Simulation summary

| crystal | space group | case | theory | result | experimental value |
|---|---|---|---|---|---|
| Li3 Nd1 O1 Se2 | P4/nmm, No. 129 | - | r2SCAN+rVV10 | formation energy -2.10 eV/atom | - |
| Cl6 Lu1 Tm1 | R-3, No. 148 | - | DFT (r2SCAN) | formation energy -2.58 eV/atom | - |
| N9 Sr1 Y2 Zr6 | P-31m, No. 162 | - | DFT (r2SCAN) | density 6.65 g/cm³; energy above competing phases 28 meV/atom; cohesive energy 6.70 eV/atom; states at Fermi level 0.25 per eV per atom | - |
| LiSi2N3 | Cmc21 | - | DFT (r2SCAN) | hole self-trapping energy 0.37 eV; depth of the self-trapped hole's level 1.26 eV | - |
| Ag1 Au11 Cu10 Pd2 | P-4m2, No. 115 | - | DFT (r2SCAN) | density 14.63 g/cm³; energy above competing phases 1 meV/atom; cohesive energy 3.74 eV/atom; states at Fermi level 0.26 per eV per atom | - |
| Mg1 O4 Si1 Zn1 | Imma, No. 74 | - | DFT (r2SCAN) | shear modulus 93 GPa; Young's modulus 239 GPa | - |
| strontium carbodiimide | Pa-3, No. 205 | - | r2SCAN+rVV10 | bulk modulus 61 GPa | - |
| Fe3 Mn1 N4(1 1 0) | P-43m, No. 215 | - | DFT (r2SCAN) | surface energy 1.62 J/m2 | - |
| VTc2As | Fm-3m | (110) surface | r2SCAN+rVV10 | surface energy 2.35 J/m2 | - |
| Ge1 Na2 S4 Sr1 | I-42m, No. 121 | - | DFT (r2SCAN) | formation energy -1.34 eV/atom | - |
| Co3 Cs8 Mn1 N14 Re2 W2 | P1, No. 1 | - | DFT (r2SCAN) | formation energy -0.41 eV/atom | - |
| scandium carbodiimide | Pm, No. 6 | - | hybrid DFT (HSE06) | computed band gap 2.01 eV | - |
| yttrium cyanamide | C2/m, No. 12 | - | hybrid DFT (HSE06) | computed least direct gap 3.77 eV | - |
| Hg2 Mg4 Rh5(0 0 1) | I4/mmm, No. 139 | - | DFT (r2SCAN) | surface energy 0.38 J/m2 | - |
| scandium chromite | R-3, No. 148 | - | hybrid DFT (HSE06) | magnetic moment 0.00 μB/atom | - |
| Be3 Hg1 Te4 | P-43m, No. 215 | - | r2SCANh | computed band gap 1.77 eV | - |
| In1 Ni2 Sc2 | Immm, No. 71 | - | DFT (r2SCAN) | shear modulus 39 GPa; Young's modulus 103 GPa | - |
| As26 Cu1 I1 In26 | R3m, No. 160 | - | HSEsol | computed band gap 0.29 eV | - |
| Ni8 Ru1(4 1 1) | I4/mmm, No. 139 | - | DFT (r2SCAN) | work function 4.66 eV | - |
| CsMgBi | P63/mmc | - | DFT (r2SCAN) | magnetic moment 0.00 μB/atom | - |
| Ca7 N6 Sr2 | Cm, No. 8 | - | DFT (r2SCAN) | volume 18.1 Å³/atom | - |
| monoclinic double perovskite Sr<sub>2</sub>CaMoO<sub>6</sub>(0 1 1) | - | - | r2SCAN+rVV10 | surface energy 1.29 J/m2 | - |
| Mg8 Mn1 Mo15 O32 | P-1, No. 2 | - | r2SCAN+U | shear modulus 47 GPa; Young's modulus 127 GPa | - |
| Ir3 O14 Pb4 Ti1(10-14) | R-3m, No. 166 | - | DFT (r2SCAN) | surface energy 1.14 J/m2 | - |
| Se4 Ta1 W1 | P-3m1, No. 164 | - | r2SCAN+D4 | volume 21.6 Å³/atom | - |
| B2 CoAl | Pm-3m | - | DFT (r2SCAN) | largest atomic moment 0.59 μB; magnetisation 0.00 T; size of the spin polarisation at Fermi level 0.00 %; lead of parallel spins over the best other order -21.2 meV per magnetic atom | - |
| wurtzite zinc monoselenide | - | - | r2SCAN+rVV10 | mean surface energy of the equilibrium shape 0.60 J/m²; flatness of the equilibrium shape 1 | ZnSe (F-43m): surface energy 0.6 J/m² ((110) face, fracture energy, fracture experiments) |
| Al1 Ca1 Pt1(1 1 2) | Pnma, No. 62 | - | DFT (r2SCAN) | work function 3.41 eV | - |
| F7 Ga1 Pb1 | Imma, No. 74 | - | DD-r2SCANH with spin-orbit coupling | computed band gap 8.21 eV | - |
| Ge15 I1 In1 Te31 | P1, No. 1 | NM calculation | r2SCAN+rVV10 | formation energy -0.04 eV/atom | - |
| MgAu2Ga | P63/mmc | - | DFT (r2SCAN) | computed band gap 0.00 eV | - |
| Cs8 Ge1 S16 Zn11 | P1, No. 1 | - | hybrid DFT (HSE06) | computed band gap 2.85 eV | - |